Simulation summary

## F16GeSiSr4 [#12]
PBEsol results
energy of mixing from Sr2SiF8 and Sr2GeF8 in the C2/m structure: 1.286 meV/atom